Within B2GP-PLYP-D3(BJ)//ωB97X-D3(BJ), the gas-phase dissociative electron attachment e⁻ + SiMe3(NHtBu) → SiMe3 + NHtBu⁻ (remark: not checked against measurements) is found to have a thermochemical threshold at 0 K of 3.61 eV.